r2SCAN + spin-orbit coupling gives MgGa2Te4 (I-4) a undoped Seebeck coefficient (a, 900 K) of -172 μV/K and a undoped Seebeck coefficient (c, 900 K) of -80 μV/K.
r2SCAN + spin-orbit coupling gives Ba<sub>3</sub>In<sub>2</sub>O<sub>6</sub> (I4/mmm) a undoped Seebeck coefficient (900 K) of -384 μV/K.
r2SCAN + spin-orbit coupling gives hexagonal GaP a undoped Seebeck coefficient (900 K) of -426 μV/K.
HSE06 + spin-orbit coupling gives ZrTi2Ni4As4 (Pm) a undoped Seebeck coefficient (third, 300 K) of -10 μV/K, a undoped Seebeck coefficient (third, 600 K) of -19 μV/K and a undoped Seebeck coefficient (third, 900 K) of -26 μV/K.